Zr<sub>2</sub>HfCN<sub>2</sub> (P3m1, No. 156) was studied in vdW-DF-cx, where its electronic DOS in a window of about ±0.2 eV centered on the Fermi energy equals 0.286 states/eV per atom.
Ag<sub>2</sub>Li<sub>4</sub>BiSb (P4/nmm, No. 129) (under uniaxial strain of +0.5% in the [100] direction) was studied in LDA, where its electronic DOS in a window of about ±0.4 eV centered on the Fermi energy equals 0.172 states/eV per atom, its energy difference ΔE with respect to the unstrained lattice equals 0.042 meV per atom and its uniaxial stress (+ tensile, − compressive) equals 0.388 GPa.
ScPb2SbO6 (P4/mmm) was studied in SCAN (remark: doubtful: it includes the strain energy of another functional's geometry), where its ΔH<sub>f</sub> equals -2.05 eV per atom.
TiAl (Pmmm, No. 47) (P4/mmm atomic arrangement) was studied in EAM (force field), where its mean atomic volume equals 16.7 Å3/atom.